{"compound": "MgO (magnesium oxide)", "space_group": "Fm-3m, No. 225", "system": "Ga(Mg)–Ga(Mg), charge +1, spin 1/2, about C2v symmetry, nucleus: Mg with 6 O at 2.05 to 2.13 Å, 4.32 Å from the atom with the most spin, mean of 2 alike", "method": "PBEsol on HSE06 geometries", "remark": "this charge is never the stable one", "²⁵Mg NQCC [MHz]": -2.45, "site spin magnetisation (Voronoi-cell integration) [electrons]": 0.009}